crystal  space group  case  method  remark  result
Ti3Se4  C2/m  (110) surface, ending in Se over Ti and Se  DFT (r2SCAN)  -  atom-projected moment m of the Ti atoms closest to the surface 0.38 Bohr magnetons
Hf$_2$C  Fd$\bar{3}$m, #227  isolated Sn impurity  DFT (r2SCAN)  it replaces Hf; with a chemical potential of 0.0 eV for the replaced atom  ΔH$_{sol}$ (elemental solute reference) 2.99 eV